DFT results

r2SCAN with HSE06 band edges run on rutile TiO2 (P42/mnm), Cu on Ti's site (remark: a further charge may be stable; this method missed its lab check) finished: maximum stable charge state = 0.00 e, lowest thermodynamically stable charge state = -3 e
HSE06 run on CaF2 (Fm-3m), interstitial Ru (remark: a lower state may be missing; a further charge may be stable; the carriers may be the host's own; a charge may not be stable; this method missed its lab check) finished: maximum stable charge state = 4 e
DD-RSH-CAM run on YAG (Y3Al5O12) (Ia-3d), Ge on Y's site (remark: a further charge may be stable; this method missed its lab check) finished: maximum stable charge state = 1 e, lowest thermodynamically stable charge state = -1 e
DD-RSH-CAM run on ferroelectric lithium tantalate, P(O) (remark: a further charge may be stable; this method missed its lab check) finished: maximum stable charge state = 7 e, lowest thermodynamically stable charge state = -1 e
HSE06 run on 4H-silicon carbide, Au(Si), Wyckoff 2b site, 4-fold coordinated by C, mean neighbour distance 1.89 Å (remark: a charge may not be stable) finished: maximum stable charge state = 2 e
DD-RSH-CAM run on CuAu-ordered AlGaAs2, Mg(i), alloy with an ordered atomic arrangement (remark: a further charge may be stable; a lower state may be missing; this method missed its lab check) finished: maximum stable charge state = 2 e
r2SCAN+rVV10 with HSE06 band edges run on 2H-tungsten diselenide (P63/mmc, #194), P(i) (remark: a lower state may be missing; a charge may not be stable) finished: maximum stable charge state = 1 e
HSE06 run on trigonal LN, Mg(Nb) (remark: a further charge may be stable) finished: maximum stable charge state = 2 e, lowest thermodynamically stable charge state = -3 e
HSE06 run on rutile SnO2 (P42/mnm), interstitial Ag (remark: a lower state may be missing; this method missed its lab check) finished: maximum stable charge state = 3 e, lowest thermodynamically stable charge state = 0.00 e
DD-RSH-CAM run on 2H-WS2 (P63/mmc), interstitial Li (remark: a lower state may be missing; this method missed its lab check) finished: maximum stable charge state = 1 e, lowest thermodynamically stable charge state = 0.00 e
r2SCAN+rVV10 with HSE06 band edges run on 1T-hafnium disulphide, Si(Hf) (remark: a charge may not be stable; a further charge may be stable) finished: maximum stable charge state = 2 e, lowest thermodynamically stable charge state = -2 e
HSE06 run on wurtzite CdSe (P63mc), interstitial Si (remark: a lower state may be missing; the guest may have taken a host atom's site; a further charge may be stable; this method missed its lab check) finished: maximum stable charge state = 4 e